Compound	System	Method	Remark	Shortest bond from adsorbate Br to surface La [Å]	Largest change in Br-H bond length on adsorption [Å]
HBr on bare hex-La$_2$O$_3$(0001)	molecular adsorption, coverage 0.83 nm⁻²	r2SCAN+rVV10	at best metastable, as a reacted form is lower in r2SCAN+rVV10	3.37	0.012